Simulation summary

Mo2SmO7F (space group P2/c)
functional: r2SCAN meta-GGA
remark: 4f levels left out
computed bandgap energy: 3.55 eV

ZrTlFr2OF5 (space group I4mm)
functional: r2SCAN meta-GGA
electron effective mass: 0.83 m_0